Simulation summary

Crystal, Symmetry, Case, Method, Remark, Result
Cr₂SiO₅, "I4₁/amd, #141", -, r2SCAN, -, largest local moment 2.37 μ_B; saturation magnetization 0.00 T; E(lowest non-FM order) − E(FM) -95 meV per magnetic atom
K₂TiTeO₆, "Fm-3m, #225", -, r2SCAN, -, heat of formation -2.09 eV/atom
ordered Mg₀.₅Cd₀.₅Sb, "P2₁/c, #14", -, r2SCAN+rVV10, -, calculated density 5.53 g cm⁻³; energy above the convex hull of competing phases 30 meV per atom; E_coh 2.39 eV/atom
ordered Zr₀.₅Ti₀.₅Pt, "P-1, #2", -, PBEsol, -, modulus of rigidity 54 GPa; Young's modulus of elasticity 147 GPa
K3Te4O12, P4/mmm, -, r2SCAN, -, heat of formation -1.22 eV/atom
ZnBe₃Te₄, "P-43m, #215", temperature: 300, r2SCAN+rVV10, -, r2SCAN BTE lattice thermal conductivity along c at 300 K 26.03 W/(m·K)
WSiC₂, "P6₃/mmc, #194", -, r2SCAN, -, magnetic moment 0.00 μ_B/atom
Bi₆CdTe₄, "P-3m1, #164", -, r2SCAN+rVV10, -, volume 34.2 Å³/atom
InGeAsS (01-18), "R3m, #160", -, r2SCAN, may be polar, specific surface energy 0.56 J m⁻²
CsAcSiO₄, "P2₁2₁2₁, #19", -, HSE06, -, computed energy band gap 6.44 eV
TiVO₃, "R-3, #148", "gap: HSE06, wavelength: 589, thickness: 500", "r2SCAN+U with independent particles and HSE06's gap, where absorption reaches 1 per μm", "by direct transitions alone, 0.26 eV above the indirect gap", photon energy at α = 1 × 10⁴ cm⁻¹ 1.91 eV
InGaSe₃, "P6₁, #169", temperature: 300, r2SCAN+rVV10, -, "largest principal value of the r2SCAN BTE lattice thermal conductivity tensor at 300 K 1.97 W/(m·K); average lattice thermal conductivity κL at 300 K without isotope scattering (Boltzmann transport equation, r2SCAN) 1.83 W/(m·K); 4ph scattering rate Γ_4ph normalised by the total rate for heat-carrying modes at 300 K (BTE with r2SCAN force constants) 7.0 %; thermal-conductivity-weighted median phonon mean free path at 300 K from r2SCAN BTE calculations 73.0 nm; lattice contribution to the thermal conductivity along a at 300 K (Boltzmann transport, r2SCAN functional) 1.72 W/(m·K); κ_lat,b (300 K, BTE, r2SCAN) 1.72 W/(m·K)"
ZnGaAl₂ (110), "P4/mmm, #123", -, r2SCAN+rVV10, -, specific surface energy 0.98 J m⁻²
Ca₆Sn₂NH, "Fm-3m, #225", temperature: 300, Boltzmann equation in r2SCAN, -, "BTE-calculated mean phonon thermal conductivity κph at 300 K using the r²SCAN functional 3.79 W/(m·K); lattice thermal conductivity along the least conductive direction at 300 K (BTE, r2SCAN) 3.79 W/(m·K); lattice thermal conductivity anisotropy ratio κ_max/κ_min at 300 K (BTE, r2SCAN) 1.00; average phonon broadening relative to mode frequency at 300 K from the BTE with the r2SCAN functional 2.17 %; coherence fraction κC/(κP + κC) at 300 K from r2SCAN BTE calculations 5.75 %"
Au₂Zn₃, "Fdd2, #43", -, r2SCAN+rVV10, -, heat of formation -0.17 eV/atom
LiCoO2, Fd-3m, -, evGW0 from r2SCAN, -, minimum vertical QP gap in eigenvalue-only self-consistent GW with fixed W (evGW0) 3.37 eV
Sc₂HfO₅, "Cmcm, #63", "temperature: 300, mass of: Hf, mass: 45.0", "Boltzmann equation in r2SCAN, with Hf's mass set to 45", -, "wave-like tunneling fraction of the lattice thermal conductivity at 300 K from the Boltzmann transport equation in r2SCAN with the mass of one element altered 3.84 %; Γ_4ph/Γ_total of heat-carrying phonons at 300 K (r2SCAN, BTE, mass of one element changed) 6.7 %; phonon MFP at 50% κL accumulation at 300 K from the r2SCAN BTE with the atomic mass of one element modified 63.8 nm; κL along a at 300 K (BTE, r2SCAN, one element's mass modified) 15.38 W/(m·K); b-direction κph at 300 K from the Peierls–Boltzmann equation at the r²SCAN level, with one element assigned a different atomic mass 13.10 W/(m·K); r²SCAN Boltzmann transport lattice thermal conductivity κ_lat along c at 300 K with an artificial mass for one element 17.20 W/(m·K)"
K₂MgSiTe₄, "I-42m, #121", -, r2SCAN+rVV10, -, modulus of rigidity 13 GPa; Young's modulus of elasticity 33 GPa
Tl₂CaTe₂ (0001), "R-3m, #166", -, r2SCAN, -, ionisation energy 3.59 eV
Sc₃Hf₆Ir₆PdPt₂Bi₃Sb₆, "P3m1, #156", -, r2SCAN, -, modulus of rigidity 65 GPa; Young's modulus of elasticity 170 GPa
Mn₅FeAs₄ (100), "C2/m, #12", -, r2SCAN, -, specific surface energy 0.87 J m⁻²
Ba₃CeTe₇, "Imm2, #44", "temperature: 600, bands: hse06, carriers: holes, doping: 19", "AMSET without the carriers' screening of phonons (r2SCAN's bands fitted to HSE06's, with spin-orbit coupling)", -, "μh (AMSET, 600 K) 1 cm2/V·s; second-best-axis μp at 600 K computed with AMSET 1 cm2/V·s; ratio of POP to total scattering rate for holes in the pristine crystal at T = 600 K 94 %; hole POP scattering rate at 600 K (undoped crystal) 349.6 per ps; hole mobility at p = 10¹⁹ cm⁻³ and 600 K (AMSET) 1 cm2/V·s; p-type conductivity at p = 10¹⁹ cm⁻³ and 600 K (AMSET) 2 S/cm"
Lu2Al3C3N, P63/mmc, "temperature: 900, bands: hse06, carriers: electrons, doping: 19", "AMSET without the carriers' screening of phonons (r2SCAN's bands fitted to HSE06's, with spin-orbit coupling)", -, AMSET-calculated electron mobility μe at 900 K 22 cm2/V·s; electron mobility μe at 900 K along the second-highest-mobility axis (AMSET) 28 cm2/V·s; ratio of POP to total scattering rate for electrons in the pristine crystal at T = 900 K 98 %; polar optical phonon scattering rate of electrons in the pure crystal at 900 K 219.1 per ps; AMSET carrier mobility at an n-type doping level of 10¹⁹ cm⁻³ and T = 900 K 21 cm2/V·s; n-type electrical conductivity from AMSET at a carrier density of 10¹⁹ cm⁻³ and T = 900 K 34 S/cm
Ag₃Cd₃Ga₁₁Te₂₀, "R3, #146", -, HSE06, -, computed direct band gap 1.66 eV